Calculated properties

Q: What does PBE give for Hf4SnGeSi2O16 (P-4m2) (remark: doubtful: it includes the strain energy of another functional's geometry)?
A: The enthalpy of mixing ΔH_mix from the I-4m2 end members Hf2SnSiO8 and Hf2GeSiO8 is 2.610 meV atom⁻¹.